{"formula": "rock salt CsCl", "sg": "Fm-3m", "case": "(110) facet, 7.3 Å film", "xc": "PBEsol", "IP [eV]": 5.36, "measured": "CsCl (Pm-3m): ionisation energy = 7.71 eV (photoelectric threshold)"}
{"formula": "CdI2-type SnSe2", "case": "2D sheet, 4 layers", "xc": "LDA", "IP [eV]": 6.06}
{"formula": "WTeO6", "sg": "R-3", "case": "(10-10) facet, 5.9 Å film", "xc": "PBEsol", "IP [eV]": 8.56}
{"formula": "Al3NPSb", "sg": "Cm", "case": "(010) facet, 5.4 Å film", "xc": "r2SCAN+D3(BJ)", "IP [eV]": 5.18}
{"formula": "NaYS2", "sg": "R-3m", "case": "(11-20) facet, 6.0 Å film", "xc": "BLYP", "IP [eV]": 4.02}
{"formula": "PdHfO3", "sg": "R-3", "case": "(11-20) surface, 5.5 Å film", "xc": "PBE", "remark": "doubtful: the cells may differ in a second way, such as a distortion that only some of them made, so their differences needn't come from the stated change", "IP [eV]": 5.84}
{"formula": "SnGeH", "case": "2D sheet", "xc": "r2SCAN+rVV10", "IP [eV]": 4.86}
{"formula": "SrAgAs", "sg": "P6_3/mmc", "case": "(11-20) facet, 4.4 Å film", "xc": "r2SCAN", "IP [eV]": 3.82}
{"formula": "In4P3As", "sg": "Cm", "case": "(010) facet, 6.3 Å film", "xc": "HSE06@PBE", "IP [eV]": 5.79}
{"formula": "Al3NAs2", "sg": "I-4m2", "case": "(100) facet, 9.4 Å film", "xc": "HSE06@PBE", "IP [eV]": 5.14}
{"formula": "CaCuP", "sg": "P6_3/mmc", "case": "(11-20) facet, 8.0 Å film", "xc": "optB88-vdW", "IP [eV]": 3.60}
{"formula": "Al3BN4", "case": "2D sheet", "xc": "rSCAN", "IP [eV]": 5.64}